Simulation summary

Formula & Case & Functional & Remark & Result \\
\hline
near-interface V_Ge at pseudomorphic Ge on the (001) face of Si & 5.1 Å into the Ge from interface 1, at a site bonded to 4 Ge & HSE06 hybrid DFT & one site in one model; this method missed its lab check & 0/-1 trap level above the germanium valence band edge 0.07 eV; EC − Et (0/-1, Ge) 0.37 eV; 0/-1 trap level above the silicon valence band edge 1.03 eV; EC − Et (0/-1, Si) 0.09 eV; -1/-2 trap level above the germanium valence band edge 0.28 eV; EC − Et (-1/-2, Ge) 0.17 eV \\
germanium vacancy close to the Ge(001)/HfO2 interface & 4-fold Ge-coordinated site in Ge, 7.5 Å away from interface 1, where the upper Ge(001) face meets HfO2 & HSE06 hybrid DFT & one site in one model; one charge is only metastable; not converged with the cell's size; an unsure charge correction; this method missed its lab check & -3/-4 trap level above the germanium valence band edge 0.99 eV; EC − Et (-3/-4, Ge) -0.33 eV; Fermi level above the amorphous HfO2 VBM at which charge states -3 and -4 have equal formation energy 2.79 eV; thermodynamic transition level (-3/-4), energy below the conduction band minimum of amorphous HfO2 2.77 eV \\
interstitial oxygen near the interface between GeO2 and Ge(001) & Δz = 1.2 Å into Ge from interface 1, 2 Ge bonded in the 0 state, 2 Ge in the -2 state & HISS & one site in one model; one charge is only metastable; the defect moves or rebonds away from this site; not converged with the cell's size; the same calculation in HSE06 missed its lab check & 0/-2 trap level above the germanium valence band edge 1.21 eV \\